Calculated properties

La_Y in hexagonal Laves phase YOs2 (1 out of 12) was studied in PBEsol, where its unit cell dimension a equals 5.258 angstrom, its c equals 8.834 angstrom, its mean dopant–neighbour distance over the 16 closest atoms equals 3.173 angstrom and its atomic volume change ΔΩ/Ω0 equals 0.600 %.
In5P4As (space group R3m) was studied in LAK (remark: doubtful: it includes the strain energy of another functional's geometry), where its formation energy from the elements equals -0.43 eV per atom.
A film, in (100) orientation, of Ba4Sr (slab thickness ca. 11 Å, Miller indices {210} in the underlying cubic lattice, La substitution at the outermost Ba positions) was studied in PW91, where its work function Φ equals 2.63 eV.
A two-dimensional structure of Na2H6SnO6 (space group R-3) (1-layer slab) was studied in vdW-DF-C09, where its ionisation energy equals 6.08 eV.